First-principles data

the reaction Ir(EtCp)(chd)(g) + 7/2 N2H4(g) → Ir(s) + C6H6(g) + 7 HCN(g) + 9 H2(g) (chd: 1,3-cyclohexadiene) was studied in r2SCAN+rVV10//rev-vdW-DF2 (remark: this method missed its lab check, putting depositions too far uphill), where its electronic reaction energy equals 9.30 eV, its reaction free energy with each gas at 1 bar (200 °C) equals -1.54 eV, its reaction free energy with each gas at 1 bar (300 °C) equals -3.29 eV and its reaction free energy with each gas at 1 bar (400 °C) equals -5.06 eV.
Within r2SCAN+rVV10//rev-vdW-DF2, the reaction NiCp(NO)(g) + 5 NH3(g) → Ni(s) + 5 HCN(g) + 15/2 H2(g) + NO(g) (remark: this method missed its lab check, putting depositions too far uphill) is found to have an electronic reaction energy of 12.00 eV, a reaction free energy with each gas at 1 bar (200 °C) of 5.34 eV, a reaction free energy with each gas at 1 bar (300 °C) of 4.33 eV and a reaction free energy with each gas at 1 bar (400 °C) of 3.29 eV.
the reaction 3 Al(CH3CH(CH2)CH3)3(g) + Ni(CH2CHCH2)2(g) → NiAl(s) + 2 Al(CH3CH(CH2)CH3)2(CH2CHCH2)(g) + 5 CH3C(CH2)CH3(g) + 5/2 H2(g) was studied in RPBE//rev-vdW-DF2 (remark: this method missed its lab check, putting depositions too far uphill), where its electronic reaction energy equals 0.66 eV, its reaction free energy with each gas at 1 bar (200 °C) equals -3.91 eV, its reaction free energy with each gas at 1 bar (300 °C) equals -4.72 eV and its reaction free energy with each gas at 1 bar (400 °C) equals -5.54 eV.
Within RPBE//rev-vdW-DF2, the reaction Mo((CH3)3CN)2(N(CH3)2)2(g) + 2 AlH3(N(CH3)3)(g) → Mo(s) + 2 AlH3(g) + 6 CH3NCH2(g) + 3 C2H6(g) (remark: this method missed its lab check, putting depositions too far uphill) is found to have an electronic reaction energy of 5.25 eV, a reaction free energy with each gas at 1 bar (200 °C) of -1.67 eV, a reaction free energy with each gas at 1 bar (300 °C) of -2.95 eV and a reaction free energy with each gas at 1 bar (400 °C) of -4.21 eV.
the reaction W((CH3)3CN)2(N(CH3)2)2(g) → W(s) + 2 CH3C(CH2)CH3(g) + 4 HCN(g) + 5 H2(g) was studied in RPBE//rev-vdW-DF2 (remark: this method missed its lab check, putting depositions too far uphill), where its electronic reaction energy equals 7.55 eV, its reaction free energy with each gas at 1 bar (200 °C) equals -0.81 eV, its reaction free energy with each gas at 1 bar (300 °C) equals -2.25 eV and its reaction free energy with each gas at 1 bar (400 °C) equals -3.69 eV.
the reaction Co(CO)3(NO)(g) + O3(g) → Co(s) + 3 CO2(g) + NO(g) was studied in optB88-vdW//rev-vdW-DF2 (remark: this method missed its lab check, putting depositions too far uphill), where its electronic reaction energy equals -7.04 eV, its reaction free energy with each gas at 1 bar (200 °C) equals -8.06 eV, its reaction free energy with each gas at 1 bar (300 °C) equals -8.27 eV and its reaction free energy with each gas at 1 bar (400 °C) equals -8.48 eV.
the reaction Cu(P(CH3)3)Cp(g) + [Al(CH3)2Cl]2(g) → Cu(s) + AlCp(g) + Al(CH3)Cl2(g) + P(CH3)3(g) + 3 CH3(g) was studied in rev-vdW-DF2 (remark: this method missed its lab check, putting depositions too far uphill), where its electronic reaction energy equals 7.21 eV, its reaction free energy with each gas at 1 bar (200 °C) equals 4.06 eV, its reaction free energy with each gas at 1 bar (300 °C) equals 3.50 eV and its reaction free energy with each gas at 1 bar (400 °C) equals 2.94 eV.
Within optB88-vdW//rev-vdW-DF2, the reaction ScCp3(g) + SiH3CH3(g) → ScSi(s) + 43/14 CpH(g) + 9/14 CH4(g) (remark: this method missed its lab check, putting depositions too far uphill) is found to have an electronic reaction energy of 1.78 eV, a reaction free energy with each gas at 1 bar (200 °C) of 0.61 eV, a reaction free energy with each gas at 1 bar (300 °C) of 0.35 eV and a reaction free energy with each gas at 1 bar (400 °C) of 0.11 eV.
the deposition of ZrSi2(s) from ZrCl4(g) and 2 SiH4(g), releasing 2 H2(g) and 4 HCl(g) was studied in r2SCAN+rVV10//rev-vdW-DF2 (remark: this method missed its lab check, putting depositions too far uphill), where its electronic reaction energy equals 3.40 eV, its reaction free energy with each gas at 1 bar (200 °C) equals 1.73 eV, its reaction free energy with each gas at 1 bar (300 °C) equals 1.40 eV and its reaction free energy with each gas at 1 bar (400 °C) equals 1.07 eV.
the reaction Ru(tmm)(CO)3(g) + 6 O2(g) → Ru(s) + 5 CO2(g) + 2 CO(g) + 3 H2O(g) (tmm: trimethylenemethane) was studied in RPBE//rev-vdW-DF2 (remark: this method missed its lab check, putting depositions too far uphill), where its electronic reaction energy equals -23.60 eV, its reaction free energy with each gas at 1 bar (200 °C) equals -25.38 eV, its reaction free energy with each gas at 1 bar (300 °C) equals -25.76 eV and its reaction free energy with each gas at 1 bar (400 °C) equals -26.14 eV.
Within r2SCAN+rVV10//rev-vdW-DF2, the reaction 6 AlH3(N(CH3)3)(g) + 1/3 Ru3(CO)12(g) → RuAl6(s) + 6 N(CH3)3(g) + 4 CO(g) + 9 H2(g) (remark: this method missed its lab check, putting depositions too far uphill) is found to have an electronic reaction energy of 1.26 eV, a reaction free energy with each gas at 1 bar (200 °C) of -6.94 eV, a reaction free energy with each gas at 1 bar (300 °C) of -8.51 eV and a reaction free energy with each gas at 1 bar (400 °C) of -10.10 eV.
Within rev-vdW-DF2, the Mo(CO)6/SiH3CH3 process 5 Mo(CO)6 (gas) + 3 SiH3CH3 (gas) -> Mo5Si3 (solid) + 30 CO (gas) + 3 H2 (gas) + 3 CH4 (gas) (remark: this method missed its lab check, putting depositions too far uphill) is found to have an electronic reaction energy of 21.00 eV, a reaction free energy with each gas at 1 bar (200 °C) of 0.97 eV, a reaction free energy with each gas at 1 bar (300 °C) of -2.87 eV and a reaction free energy with each gas at 1 bar (400 °C) of -6.66 eV.
the reaction Ti(N(CH3)2)4(g) + SiH4(g) → TiSi(s) + 4 CH3NCH2(g) + 4 H2(g) was studied in optB88-vdW//rev-vdW-DF2 (remark: this method missed its lab check, putting depositions too far uphill), where its electronic reaction energy equals 5.15 eV, its reaction free energy with each gas at 1 bar (200 °C) equals 0.59 eV, its reaction free energy with each gas at 1 bar (300 °C) equals -0.20 eV and its reaction free energy with each gas at 1 bar (400 °C) equals -1.01 eV.
the reaction Co(iPr-amd)2(g) + 2 SiH4(g) → CoSi2(s) + 2 HiPr-amd(g) + 3 H2(g) (HiPr-amd: N,N'-diisopropylacetamidine, iPr-amd: N,N'-diisopropylacetamidinate) was studied in RPBE//rev-vdW-DF2 (remark: this method missed its lab check, putting depositions too far uphill), where its electronic reaction energy equals -3.19 eV, its reaction free energy with each gas at 1 bar (200 °C) equals -4.35 eV, its reaction free energy with each gas at 1 bar (300 °C) equals -4.60 eV and its reaction free energy with each gas at 1 bar (400 °C) equals -4.86 eV.